Simulation summary

PBEsol ΔSCF on r2SCAN+rVV10 geometries run on bare, unpassivated (001) surface of the monoclinic polymorph of HfO₂, surface Hf atom (bonded to 6 O; 1.1 Å below the surface's top heavy atom; one of 4 alike) (remark: its lab check passed, but had no case like this; the surface is metastable, as it has a lower form; less sure for a transition metal in a compound) finished: core-level Hf 4f7/2 binding-energy shift (relative to the substrate's own line) = -0.12 eV